Computed values

otherwise bare Ge(001)-(2×1), reaction SiH2Cl* → SiH2* + Cl* (decomposition of an adsorbed fragment; the group's Cl moves to a surface Ge atom that is three or more bonds from its site, and its Si atom bonds to a surface Ge atom that is two bonds from its site) at the two atoms of one dimer (Ge-SiH2Cl and Sn-Cl), slab model with a 2.56 nm² lateral cell
functional: r²SCAN+rVV10
remark: other bonds change too
Cl-Ge distance at the transition state (a bond that the reaction forms): 2.41 Å
Si-Ge distance at the transition state (a bond that the reaction forms): 2.91 Å
Si-Cl distance at the transition state (a bond that the reaction breaks): 2.57 Å
lower bound on the transition state's imaginary frequency: 192 cm-1